Relaxed structures from a DFT study of interstitial O near the interface of amorphous HfO2 on amorphous InGaZnO4

They can include metastable forms and reference structures, such as a clean host or a free molecule. Learned potentials proposed many of the starting structures, and made any amorphous part.

A periodic cell (Ga20Hf40In20O161Zn20, charge +2), relaxed in r2SCAN:
261
Lattice="11 0 0 0 11 0 0 0 26.3517" pbc="T T T"
O 7.868 0.974 0.107
O 6.077 8.293 0.054
In 1.749 9.289 0.215
O 4.319 5.706 0.406
O 5.215 0.044 0.47
Ga 0.931 4.344 0.723
O 3.514 8.357 0.78
In 9.53 2.191 0.882
O 10.411 5.61 0.894
Zn 5.266 1.981 1.03
O 0.219 7.976 1.105
Zn 7.01 7.534 1.613
O 7.548 9.732 1.589
O 7.204 5.427 1.706
In 9.714 9.594 1.843
In 1.905 1.046 1.918
In 4.861 9.596 1.9
O 0.791 10.291 1.85
O 0.793 2.857 2.003
O 1.878 5.379 1.996
Zn 7.285 0.589 2.057
O 3.696 2.15 2.207
Ga 9.029 5.508 2.244
In 3.653 6.626 2.254
O 8.807 7.463 2.29
O 6.695 2.421 2.353
Ga 0.66 6.774 2.451
O 9.265 0.797 2.607
O 9.245 3.649 2.644
O 5.402 7.75 2.804
Zn 2.969 3.778 2.892
Zn 6.221 4.205 2.924
O 3.23 10.475 2.911
O 1.978 7.83 3.145
O 5.887 10.932 3.405
O 4.532 4.877 3.456
O 10.464 5.936 3.631
Ga 1.624 9.622 3.583
Zn 4.233 0.972 3.76
In 0.128 3.849 3.801
Zn 8.184 2.474 3.906
O 10.329 9.299 3.912
O 1.218 0.64 4.105
O 7.678 6.002 4.541
In 9.14 7.614 4.527
In 10.194 0.37 4.597
O 2.018 4.005 4.588
In 5.809 7.207 4.787
O 3.689 6.826 4.932
Ga 6.855 10.403 4.859
O 6.764 3.292 5.036
O 7.311 8.678 4.982
O 8.175 0.711 5.231
O 10.171 2.657 5.19
O 3.736 1.761 5.427
O 2.058 9.44 5.446
In 3.661 4.813 5.564
Ga 7.271 4.831 5.904
In 2.015 0.63 6.1
Zn 5.426 2.183 6.092
Ga 2.998 8.01 6.115
O 5.977 0.093 6.343
O 5.642 5.616 6.332
O 9.92 7.526 6.484
O 10.952 10.746 6.501
O 4.76 8.468 6.716
Zn 0.395 8.803 6.781
Ga 10.618 3.066 6.944
Ga 7.736 0.985 7.099
O 0.073 4.775 7.429
O 8.341 4.894 7.404
O 1.831 7.434 7.398
Ga 4.872 10.14 7.48
O 0.985 1.934 7.605
O 3.291 4.508 7.592
Ga 9.763 6.107 7.596
O 6.449 2.245 7.731
O 3.142 10.733 7.715
O 9.178 2.175 7.768
Zn 5.539 6.962 7.753
Zn 1.742 5.615 8.093
O 8.447 10.596 8.076
In 10.393 0.396 8.444
O 7.194 7.26 8.693
O 0.584 9.536 8.837
In 7.8 3.473 8.938
O 5.735 10.406 9.071
Zn 2.01 2.279 9.161
Ga 4.192 4.53 9.282
O 4.515 6.439 9.298
O 10.248 6.681 9.34
In 7.577 9.175 9.264
Ga 2.36 10.001 9.254
Zn 5.5 1.412 9.438
O 3.928 2.666 9.552
O 6.092 4.464 10.025
O 3.625 8.901 9.995
O 2.39 5.404 10.114
Ga 10.893 8.337 10.08
O 2.138 0.468 10.29
O 7.167 1.949 10.288
O 10.092 0.943 10.408
O 9.001 3.973 10.605
In 6.335 6.578 10.565
Ga 3.141 7.142 10.551
O 9.269 9.043 10.614
Ga 9.622 5.696 10.79
O 1.348 2.764 10.946
Ga 4.934 9.847 11.021
O 1.387 7.905 11.086
O 6.477 8.754 11.097
O 5.043 0.678 11.283
In 8.321 0.644 11.37
Zn 0.637 0.597 11.564
In 3.363 1.848 11.576
Ga 1.696 4.421 11.642
O 8.179 6.442 11.638
Zn 6.762 3.342 11.715
O 10.989 5.215 11.915
O 4.542 6.785 11.925
O 3.498 3.935 12.124
In 9.858 3.227 12.455
In 8.588 8.447 12.569
O 0.257 9.939 12.565
O 4.296 9.515 12.767
O 7.923 2.163 12.89
Ga 4.457 5.233 12.899
Ga 1.04 8.32 12.971
O 8.053 10.495 13.028
O 10.773 1.547 13.191
O 6.185 4.54 13.151
O 2.642 1.005 13.327
O 10.379 7.477 13.378
Zn 5.507 8.243 13.405
O 2.004 6.685 13.452
O 1.172 3.909 13.586
Zn 7.755 5.795 13.725
O 7.196 7.63 13.853
O 9.374 4.595 13.993
Zn 10.273 10.713 13.966
Hf 0.212 5.712 14.133
Zn 3.263 10.313 14.155
Hf 1.422 2.116 14.462
Hf 7.418 0.964 14.624
O 4.241 5.494 14.729
O 1.859 8.858 14.723
O 5.65 2.249 15.058
O 4.716 8.202 15.247
Hf 2.98 7.116 15.265
Hf 5.669 4.226 15.394
O 8.967 10.877 15.392
O 0.671 0.309 15.518
O 8.423 2.352 15.725
O 7.334 5.211 15.692
O 6.087 10.826 15.723
O 2.873 2.602 15.842
O 1.632 5.643 15.827
O 0.087 2.791 15.928
O 10.182 6.01 15.915
O 3.362 10.707 16.064
Hf 9.178 4.258 16.199
Hf 4.512 1.258 16.509
Hf 10 1.151 16.579
Hf 5.822 9.03 16.738
Hf 1.299 9.728 16.714
O 7.494 8.038 16.929
O 2.387 7.85 17.126
O 10.791 8.258 17.121
O 5.377 4.259 17.329
Hf 0.578 6.407 17.434
Hf 1.756 3.347 17.469
O 10.869 4.329 17.657
O 10.479 10.598 17.826
O 5.047 7.39 17.852
O 5.833 1.444 18.039
O 8.293 4.607 17.97
Hf 6.753 6.097 18.117
Hf 9.031 8.751 18.134
O 9.322 1.972 18.307
O 3.465 2.268 18.261
O 2.252 10.252 18.351
O 2.104 5.138 18.541
O 5.112 9.885 18.519
O 1.023 1.971 18.649
O 7.955 10.4 18.557
Hf 3.527 8.491 19.006
Hf 5.215 3.208 19.14
O 8.105 7.176 19.192
Hf 9.811 3.765 19.309
O 10.57 6.13 19.316
Hf 9.655 0.411 19.647
Hf 6.303 0.222 19.747
Hf 2.544 0.834 19.673
O 5.824 5.299 19.678
O 1.653 7.768 19.688
O 9.965 8.938 19.975
O 6.832 2.496 20.166
Hf 1.367 5.748 20.344
O 4.55 1.243 20.371
O 0.508 0.168 20.61
O 8.625 4.768 20.554
O 2.982 9.91 20.619
O 0.413 4.018 20.721
O 4.279 7.595 20.654
O 9.675 2.192 20.776
O 4.162 3.809 20.773
O 8.088 0.159 20.923
Hf 9.233 6.68 20.908
Hf 0.785 9.125 21.032
O 2.267 1.984 21.384
O 5.969 9.902 21.451
Hf 4.663 5.697 21.557
Hf 7.531 3.516 21.744
O 0.136 7.027 21.757
Hf 0.376 2.223 21.874
O 2.542 5.935 21.934
O 7.874 7.803 21.863
Hf 4.128 2.295 22.294
O 6.493 5.182 22.279
Hf 4.176 9.202 22.253
Hf 7.907 9.764 22.394
O 2.066 8.675 22.61
O 10.047 9.575 22.568
O 4.009 0.2 22.843
O 6.166 2.384 22.888
O 8.919 5.628 22.888
O 5.063 7.338 23.13
O 4.162 4.238 23.192
O 8.703 2.885 23.275
Hf 1.477 6.951 23.399
O 0.615 0.811 23.465
O 0.41 3.391 23.522
Hf 7.219 6.704 23.564
O 8.486 0.113 24.031
O 7.276 8.739 24.109
O 3.303 2.115 24.307
Hf 9.709 4.389 24.343
Hf 10.386 10.439 24.386
O 2.991 5.95 24.46
O 3.972 9.242 24.523
O 6.11 0.263 24.559
Hf 7.308 1.945 24.583
O 0.025 6.043 24.552
Hf 4.12 0.21 24.875
O 5.85 5.728 24.898
O 0.507 8.708 24.89
Hf 1.213 2.062 25.019
Hf 4.099 4.164 25.161
O 8.438 6.323 25.313
O 2.42 6.972 25.359
Hf 4.531 7.379 25.371
O 5.641 2.936 25.733
O 8.288 3.533 25.666
Hf 7.227 9.977 25.782
O 10.772 0.84 25.93
O 10.792 3.372 25.932
Hf 10.134 7.28 25.872
O 9.248 9.261 25.974
O 2.381 0.381 26.112
O 2.322 3.63 26.052
Zn 7.001 4.895 26.224

A periodic cell (Ga20Hf40In20O161Zn20, charge +2), relaxed in r2SCAN:
261
Lattice="11 0 0 0 11 0 0 0 26.3517" pbc="T T T"
O 7.882 1.115 0.001
Zn 6.779 4.447 0.092
O 4.853 5.694 0.08
O 6.019 8.371 0.061
In 1.708 9.318 0.24
O 5.201 0.064 0.442
Ga 0.627 4.28 0.563
O 10.194 5.593 0.83
O 3.401 8.215 0.774
Zn 5.224 1.979 1.038
In 9.584 2.006 0.952
O 0.066 8.04 1.102
O 1.575 5.658 1.393
Zn 6.955 7.421 1.513
O 7.584 9.811 1.502
O 2.94 5.265 1.667
O 7.146 5.368 1.723
In 4.881 9.573 1.815
In 1.892 1.055 1.909
O 0.705 2.858 1.908
In 9.649 9.573 1.87
O 0.75 10.312 1.86
Zn 7.252 0.617 2.084
O 3.682 2.078 2.262
O 6.664 2.446 2.319
Ga 8.944 5.491 2.282
Ga 0.495 6.867 2.428
O 8.72 7.456 2.362
O 9.264 0.772 2.669
O 9.222 3.626 2.676
In 3.6 6.875 2.78
O 5.454 7.802 2.859
O 3.206 10.375 2.862
Zn 3.185 3.741 2.964
Zn 6.286 4.173 3.095
O 1.799 7.82 3.247
O 5.851 10.872 3.417
O 10.448 5.903 3.596
Ga 1.549 9.669 3.613
O 4.649 4.903 3.67
Zn 4.189 0.847 3.797
In 0.131 3.823 3.769
Zn 8.195 2.442 3.921
O 10.361 9.305 3.929
O 1.229 0.66 4.106
O 2.029 4.264 4.416
In 10.202 0.377 4.647
O 7.713 5.991 4.588
In 9.157 7.618 4.552
In 5.909 7.235 4.861
Ga 6.853 10.419 4.864
O 6.793 3.292 5.049
O 3.724 6.91 4.956
O 7.372 8.714 5.054
O 8.178 0.729 5.239
O 10.245 2.644 5.208
O 3.708 1.792 5.403
O 2.095 9.482 5.446
In 3.676 4.841 5.616
Ga 7.279 4.818 5.952
In 2.024 0.634 6.135
Zn 5.408 2.179 6.099
Ga 3.031 8.087 6.175
O 5.96 0.128 6.326
O 5.668 5.655 6.369
O 9.951 7.519 6.491
O 10.978 10.741 6.521
O 4.806 8.486 6.729
Zn 0.403 8.8 6.832
Ga 10.636 3.076 6.972
Ga 7.74 1.005 7.117
O 0.099 4.788 7.427
O 8.366 4.892 7.428
O 1.859 7.446 7.406
Ga 4.903 10.162 7.5
O 1.006 1.94 7.618
O 3.284 4.513 7.597
Ga 9.779 6.11 7.618
O 6.471 2.285 7.705
O 3.155 10.706 7.72
O 9.2 2.177 7.776
Zn 5.571 6.989 7.799
Zn 1.746 5.633 8.145
O 8.465 10.596 8.056
In 10.4 0.398 8.466
O 7.232 7.264 8.716
O 0.605 9.537 8.851
In 7.805 3.478 8.96
O 5.782 10.43 9.056
Zn 2.018 2.278 9.189
Ga 4.204 4.53 9.306
O 4.519 6.435 9.293
O 10.289 6.686 9.348
In 7.58 9.194 9.277
Ga 2.389 9.991 9.283
Zn 5.501 1.398 9.463
O 3.935 2.67 9.549
O 6.101 4.469 10.044
O 3.667 8.902 10.008
O 2.405 5.394 10.12
Ga 10.909 8.348 10.108
O 2.152 0.469 10.293
O 7.182 1.953 10.281
O 10.096 0.932 10.426
O 9.061 3.969 10.579
In 6.346 6.588 10.591
Ga 3.167 7.142 10.572
O 9.28 9.042 10.621
Ga 9.651 5.695 10.793
O 1.343 2.753 10.963
O 1.415 7.906 11.088
O 6.495 8.766 11.099
Ga 4.931 9.835 11.131
O 5.066 0.664 11.324
In 8.309 0.634 11.367
Zn 0.653 0.596 11.576
In 3.392 1.829 11.585
O 8.199 6.425 11.636
Zn 6.737 3.309 11.727
Ga 1.711 4.406 11.655
O 0.014 5.217 11.921
O 4.554 6.739 11.906
O 3.511 3.911 12.126
In 9.865 3.211 12.438
In 8.584 8.431 12.571
O 0.282 9.926 12.56
O 4.233 9.395 12.798
O 7.923 2.15 12.886
Ga 4.465 5.213 12.901
Ga 1.062 8.305 12.978
O 8.058 10.484 13.027
O 10.77 1.536 13.2
O 6.189 4.511 13.165
O 2.639 0.983 13.321
O 10.394 7.468 13.375
O 2.019 6.665 13.453
Zn 5.516 8.226 13.499
O 1.189 3.897 13.586
Zn 7.772 5.771 13.718
O 7.216 7.6 13.854
Zn 10.27 10.691 13.947
O 9.393 4.576 13.984
Hf 0.224 5.699 14.129
Zn 3.271 10.297 14.155
Hf 1.43 2.1 14.452
Hf 7.418 0.942 14.614
O 4.257 5.485 14.731
O 1.85 8.826 14.746
O 5.654 2.235 15.066
Hf 2.99 7.098 15.274
O 4.712 8.179 15.34
Hf 5.679 4.212 15.396
O 8.964 10.85 15.379
O 0.675 0.29 15.504
O 8.436 2.334 15.693
O 7.351 5.176 15.679
O 6.084 10.802 15.724
O 2.884 2.591 15.831
O 1.65 5.615 15.837
O 0.098 2.781 15.918
O 10.198 5.985 15.916
O 3.339 10.701 16.061
Hf 9.187 4.239 16.19
Hf 10.006 1.135 16.542
Hf 4.514 1.231 16.501
Hf 1.304 9.705 16.696
Hf 5.844 9.015 16.77
O 7.503 7.982 16.922
O 2.401 7.817 17.145
O 10.805 8.228 17.12
O 5.393 4.305 17.348
Hf 0.599 6.381 17.439
Hf 1.757 3.328 17.453
O 10.878 4.307 17.661
O 10.47 10.567 17.797
O 5.086 7.383 17.942
O 5.849 1.462 18.02
O 8.3 4.592 17.969
Hf 6.74 6.082 18.139
Hf 9.033 8.715 18.107
O 3.464 2.255 18.244
O 9.311 1.958 18.252
O 2.246 10.209 18.352
O 5.083 9.908 18.512
O 7.934 10.352 18.521
O 1.022 1.923 18.609
O 2.108 5.109 18.561
Hf 3.54 8.467 19.001
Hf 5.204 3.203 19.114
O 8.107 7.163 19.196
Hf 9.8 3.753 19.291
O 10.59 6.106 19.323
Hf 9.667 0.395 19.583
Hf 2.534 0.814 19.632
Hf 6.295 0.232 19.696
O 1.677 7.734 19.703
O 5.886 5.263 19.759
O 9.967 8.864 19.966
O 6.824 2.524 20.147
O 4.545 1.259 20.354
Hf 1.371 5.719 20.369
O 0.501 0.119 20.582
O 8.645 4.78 20.563
O 2.985 9.902 20.619
O 9.731 2.144 20.668
O 4.123 3.831 20.738
O 0.407 3.999 20.731
O 4.277 7.591 20.693
O 8.09 0.166 20.863
Hf 9.26 6.713 20.88
Hf 0.794 9.087 21.016
O 2.242 1.955 21.348
O 5.956 9.926 21.426
Hf 4.63 5.699 21.552
Hf 7.421 3.627 21.692
Hf 0.348 2.188 21.833
O 0.149 6.994 21.761
O 7.87 7.835 21.86
O 2.532 5.93 21.997
Hf 4.087 2.294 22.242
Hf 4.15 9.244 22.231
Hf 7.88 9.81 22.339
O 6.41 5.25 22.425
O 2.06 8.658 22.611
O 10.037 9.506 22.553
O 4.002 0.225 22.841
O 6.119 2.428 22.851
O 8.894 5.7 22.855
O 8.736 2.856 23.036
O 4.067 4.24 23.138
O 5.061 7.416 23.203
O 0.588 0.76 23.43
O 0.376 3.351 23.494
Hf 7.224 6.841 23.527
Hf 1.478 6.939 23.45
O 8.52 0.158 23.937
O 7.186 8.861 24.063
Hf 9.648 4.372 24.18
O 3.217 2.141 24.273
Hf 10.379 10.354 24.341
Hf 7.377 1.926 24.414
O 6.098 0.324 24.538
O 0.002 5.985 24.583
O 3.822 9.332 24.572
O 2.887 6.302 24.771
Hf 4.109 0.307 24.871
O 0.586 8.593 24.891
Hf 1.125 1.994 24.977
Hf 3.83 4.221 25.055
O 5.573 5.699 25.096
O 8.029 3.713 25.25
O 8.301 6.557 25.254
Hf 4.437 7.539 25.288
O 5.392 3.055 25.802
O 10.512 3.238 25.849
Hf 10.051 7.259 25.831
Hf 7.232 10.048 25.772
O 10.797 0.712 25.925
O 2.069 3.658 25.913
O 9.241 9.276 25.857
O 2.381 0.413 26.134

A periodic cell (Ga20Hf40In20O161Zn20, charge +1, net moment 1 μB), relaxed in r2SCAN:
261
Lattice="11 0 0 0 11 0 0 0 26.3517" pbc="T T T"
O 7.865 0.985 0.027
O 6.066 8.329 0.108
In 1.795 9.337 0.179
O 5.248 0.004 0.424
O 4.264 5.725 0.612
Ga 0.874 4.345 0.748
O 5.021 4.46 0.673
O 3.441 8.184 0.683
In 9.496 2.158 0.88
Zn 5.243 1.959 1.005
O 10.41 5.631 0.96
O 0.28 7.979 1.066
O 7.633 9.732 1.548
Zn 7.062 7.615 1.692
O 7.265 5.551 1.752
In 4.836 9.543 1.806
In 9.738 9.604 1.848
O 0.78 10.313 1.774
In 1.893 1.054 1.893
O 0.775 2.857 1.99
O 1.867 5.376 2.015
Zn 7.284 0.577 2.055
O 3.68 2.114 2.213
O 6.669 2.447 2.283
Ga 9.027 5.539 2.362
Ga 0.611 6.756 2.421
O 8.902 7.523 2.368
In 3.57 6.683 2.538
O 9.281 0.813 2.587
Zn 6.096 4.251 2.646
O 9.239 3.656 2.67
O 5.391 7.776 2.833
O 3.196 10.405 2.818
Zn 2.982 3.754 2.896
O 1.88 7.834 3.2
O 5.856 10.883 3.373
O 4.519 4.872 3.492
Ga 1.553 9.645 3.588
Zn 4.202 0.888 3.739
O 10.489 5.921 3.686
Zn 8.068 2.53 3.834
In 0.147 3.847 3.813
O 10.424 9.363 3.924
O 1.24 0.642 4.072
In 10.201 0.449 4.593
O 2.044 4.011 4.594
O 7.747 6.041 4.573
In 9.21 7.667 4.556
In 5.882 7.246 4.808
Ga 6.86 10.432 4.821
O 3.712 6.847 4.888
O 7.372 8.722 4.975
O 6.778 3.269 5.1
O 8.177 0.743 5.199
O 10.251 2.646 5.219
O 3.744 1.715 5.404
O 2.09 9.468 5.437
In 3.703 4.813 5.56
Ga 7.292 4.831 5.886
In 2.024 0.639 6.101
Zn 5.423 2.172 6.09
Ga 3.023 8.032 6.087
O 5.99 0.104 6.315
O 5.667 5.652 6.308
O 9.961 7.557 6.509
O 10.976 10.773 6.491
O 4.794 8.474 6.672
Zn 0.438 8.831 6.793
Ga 10.654 3.078 6.966
Ga 7.748 1.008 7.074
O 0.097 4.793 7.435
O 8.352 4.915 7.404
O 1.876 7.439 7.375
Ga 4.894 10.149 7.456
O 1.012 1.939 7.628
O 3.323 4.51 7.577
Ga 9.778 6.118 7.596
O 6.462 2.248 7.728
Zn 5.554 6.976 7.749
O 3.159 10.722 7.707
O 9.2 2.189 7.766
O 8.466 10.61 8.045
Zn 1.775 5.623 8.081
In 10.404 0.407 8.44
O 7.204 7.284 8.689
O 0.611 9.544 8.832
In 7.804 3.477 8.927
O 5.755 10.406 9.035
Zn 2.034 2.275 9.184
Ga 4.215 4.53 9.277
O 4.519 6.442 9.271
O 10.266 6.692 9.338
In 7.573 9.208 9.251
Ga 2.395 10.002 9.257
Zn 5.513 1.388 9.442
O 3.942 2.675 9.562
O 6.106 4.48 10.022
O 3.653 8.899 9.999
O 2.406 5.395 10.109
Ga 10.904 8.35 10.075
O 2.166 0.465 10.296
O 7.185 1.966 10.287
O 10.099 0.933 10.411
Ga 3.156 7.141 10.545
O 9.034 3.975 10.582
In 6.339 6.602 10.557
O 9.28 9.053 10.602
Ga 9.641 5.7 10.779
O 1.344 2.749 10.964
O 1.398 7.906 11.077
O 6.502 8.781 11.096
Ga 4.924 9.837 11.103
O 5.075 0.663 11.309
In 8.316 0.648 11.363
Zn 0.653 0.604 11.56
In 3.404 1.83 11.583
Ga 1.71 4.409 11.637
O 8.188 6.434 11.622
Zn 6.76 3.334 11.707
O 0.006 5.218 11.91
O 4.55 6.747 11.886
O 3.5 3.913 12.142
In 9.87 3.228 12.434
In 8.573 8.443 12.544
O 0.292 9.954 12.576
O 4.221 9.407 12.778
O 7.931 2.165 12.896
Ga 4.466 5.224 12.884
Ga 1.053 8.323 12.962
O 8.109 10.504 13.04
O 10.772 1.55 13.195
O 6.192 4.526 13.152
O 2.656 1.004 13.336
O 10.386 7.48 13.356
O 2.01 6.689 13.454
Zn 5.506 8.234 13.47
O 1.178 3.914 13.586
Zn 7.767 5.794 13.7
O 7.21 7.621 13.843
Zn 10.244 10.715 13.943
O 9.383 4.597 13.982
Hf 0.22 5.719 14.121
Zn 3.276 10.304 14.153
Hf 1.421 2.114 14.445
Hf 7.431 0.976 14.628
O 4.253 5.506 14.715
O 1.839 8.845 14.751
O 5.66 2.259 15.055
Hf 2.981 7.116 15.27
O 4.697 8.205 15.311
Hf 5.678 4.237 15.379
O 8.974 10.894 15.411
O 0.669 0.316 15.533
O 8.432 2.364 15.731
O 7.338 5.223 15.683
O 6.087 10.832 15.714
O 2.875 2.611 15.829
O 1.643 5.633 15.839
O 0.091 2.806 15.911
O 10.196 6.022 15.906
O 3.358 10.709 16.065
Hf 9.185 4.275 16.183
Hf 4.509 1.263 16.491
Hf 10.015 1.17 16.587
Hf 1.286 9.717 16.694
Hf 5.807 9.049 16.757
O 7.487 8.054 16.933
O 2.38 7.837 17.141
O 10.787 8.258 17.136
O 5.379 4.291 17.322
Hf 1.748 3.354 17.442
Hf 0.589 6.404 17.445
O 10.866 4.335 17.643
O 5.057 7.411 17.898
O 10.43 10.597 17.85
O 5.816 1.461 18.018
O 8.296 4.637 17.958
Hf 6.743 6.133 18.096
Hf 9.028 8.759 18.137
O 9.317 2.012 18.308
O 3.448 2.294 18.253
O 2.227 10.228 18.344
O 5.078 9.917 18.527
O 1.004 1.925 18.564
O 2.095 5.135 18.552
O 7.933 10.404 18.584
Hf 3.509 8.503 18.991
Hf 5.196 3.219 19.102
O 8.104 7.177 19.181
Hf 9.79 3.836 19.3
O 10.572 6.088 19.33
Hf 9.609 0.461 19.634
Hf 2.502 0.835 19.63
Hf 6.28 0.233 19.732
O 5.831 5.327 19.682
O 1.651 7.747 19.706
O 9.966 8.82 19.991
O 6.817 2.473 20.113
O 4.516 1.252 20.346
Hf 1.38 5.737 20.376
O 0.438 0.172 20.598
O 8.586 4.808 20.565
O 4.253 7.627 20.649
O 2.931 9.937 20.636
O 4.137 3.848 20.742
O 0.416 4.002 20.7
O 9.6 2.254 20.787
O 8.082 0.157 20.942
Hf 9.248 6.733 20.903
Hf 0.77 9.109 21.055
O 2.225 1.994 21.317
Hf 4.703 5.771 21.473
O 5.945 9.931 21.456
Hf 7.563 3.441 21.692
O 0.176 6.964 21.774
Hf 0.34 2.224 21.855
O 7.832 7.804 21.851
O 2.589 5.85 21.994
Hf 4.113 2.29 22.194
O 6.463 5.11 22.325
Hf 4.144 9.257 22.274
Hf 7.847 9.769 22.412
O 2.087 8.628 22.607
O 10.073 9.501 22.557
O 6.141 2.336 22.786
O 3.991 0.275 22.851
O 8.917 5.655 22.884
O 5.088 7.406 23.079
O 4.391 4.345 23.163
O 8.674 2.872 23.275
O 0.6 0.81 23.426
O 0.334 3.396 23.502
Hf 1.542 6.902 23.456
Hf 7.229 6.699 23.571
O 8.553 0.1 23.972
O 3.141 2.311 24.105
O 7.326 8.679 24.145
Hf 10.409 10.399 24.349
O 6.183 0.107 24.433
Hf 9.632 4.4 24.355
Hf 7.263 1.89 24.543
O 3.986 9.34 24.532
O 0.083 5.995 24.605
O 2.996 6.26 24.716
Hf 4.211 0.444 24.859
O 5.835 5.834 24.943
O 0.636 8.602 24.864
Hf 1.151 2.09 24.975
Hf 4.012 4.248 25.203
O 8.489 6.283 25.303
Hf 4.567 7.493 25.265
O 5.321 2.461 25.447
O 8.115 3.554 25.606
Hf 7.264 9.955 25.797
O 10.78 0.82 25.889
O 10.698 3.379 25.94
Hf 10.18 7.277 25.875
O 9.319 9.235 25.906
O 2.429 0.467 26.048
O 2.248 3.685 26.016
Zn 7.056 5.037 26.26
